Simulation summary

Mn₂TiO₆ (P4₂/mnm, #136), neutral O vacancy (V(O)) / r2SCAN / total magnetic moment change ΔM upon vacancy formation: 0.00 Bohr magnetons
Cs8Hf2Zr2Ti11GeO35Te (P1), neutral Ti vacancy / r2SCAN / total magnetic moment change ΔM upon vacancy formation: 0.00 Bohr magnetons
Tl₅Ir₃O₁₄ (R3̄m, #166), neutral O vacancy (V(O)) / r2SCAN / total magnetic moment change ΔM upon vacancy formation: 0.00 Bohr magnetons
ScPdSn (F-43m), neutral Sn vacancy / r2SCAN / total magnetic moment change ΔM upon vacancy formation: 0.00 Bohr magnetons
LiCoV₄O₈ (R3m, #160), neutral O vacancy (Vac(O)) / r2SCAN / total magnetic moment change ΔM upon vacancy formation: 0.07 Bohr magnetons
Sr₅Co₂N₄ (P4/ncc, #130), neutral N vacancy (V(N)) / r2SCAN / total magnetic moment change ΔM upon vacancy formation: 1 Bohr magnetons
Li₂MgHfO₄ (I4̄m2, #119), neutral O vacancy (V(O)) / r2SCAN / total magnetic moment change ΔM upon vacancy formation: 0.00 Bohr magnetons
ZnWO₄ (P2/c, #13), neutral O vacancy (V(O)) / r2SCAN / total magnetic moment change ΔM upon vacancy formation: 0.00 Bohr magnetons
Ba₂In₂Ta₂O₉ (P3̄m1, #164), neutral In vacancy (V(In)) / r2SCAN / total magnetic moment change ΔM upon vacancy formation: 0.00 Bohr magnetons
Sc₃V₂Mn₄N₃ (I4/mmm, #139), neutral N vacancy (Vac(N)) / r2SCAN / total magnetic moment change ΔM upon vacancy formation: 0.62 Bohr magnetons
KB₄CN₃ (Cmcm, #63), neutral N vacancy (V(N)) / r2SCAN / total magnetic moment change ΔM upon vacancy formation: 1 Bohr magnetons
K₃NaSn₂Se (Fd3̄m, #227), neutral Se vacancy (V(Se)) / r2SCAN+rVV10 / total magnetic moment change ΔM upon vacancy formation: 0.00 Bohr magnetons
KSr7As3Te3 (R3), neutral Te vacancy / r2SCAN+rVV10 / total magnetic moment change ΔM upon vacancy formation: 0.00 Bohr magnetons
Be₉C₃N₂ (P2/m, #10), neutral N vacancy (V(N)) / r2SCAN / total magnetic moment change ΔM upon vacancy formation: 0.00 Bohr magnetons
CsBa7Bi3Se3 (R3), neutral Se vacancy / r2SCAN+rVV10 / total magnetic moment change ΔM upon vacancy formation: 0.00 Bohr magnetons
Ag3Hg(AsO4)Te (P213), neutral Ag vacancy / r2SCAN / total magnetic moment change ΔM upon vacancy formation: 0.81 Bohr magnetons
NaSr₄SnSe₂S₂ (P4̄2m, #111), neutral Se vacancy (V(Se)) / r2SCAN / total magnetic moment change ΔM upon vacancy formation: 0.00 Bohr magnetons
CsLa₂CuTeSe₃ (Cmcm, #63), neutral Te vacancy (V(Te)) / r2SCAN+rVV10 / total magnetic moment change ΔM upon vacancy formation: 0.40 Bohr magnetons
In12Ga4BiP15 (I-43m), neutral In vacancy / r2SCAN / total magnetic moment change ΔM upon vacancy formation: 1.87 Bohr magnetons
orthorhombic SrSnO₃ (Pnma, #62), neutral O vacancy (V(O)) / r2SCAN / total magnetic moment change ΔM upon vacancy formation: 0.00 Bohr magnetons
Cs₈PbSn₃Te₁₂ (C2, #5), neutral Te vacancy (V(Te)) / HSE06+D3 / total magnetic moment change ΔM upon vacancy formation: 0.00 Bohr magnetons
Rb4Li4Cu2Ga2Se5S3 (C2), neutral Ga vacancy / r2SCAN / total magnetic moment change ΔM upon vacancy formation: 3 Bohr magnetons
K₈PdI₆ (Fm3̄m, #225), neutral I vacancy (V(I)) / r2SCAN+rVV10 / total magnetic moment change ΔM upon vacancy formation: 1 Bohr magnetons
Ag₃Bi₄O₁₂ (Im3̄, #204), neutral O vacancy (V(O)) / r2SCAN / total magnetic moment change ΔM upon vacancy formation: 0.00 Bohr magnetons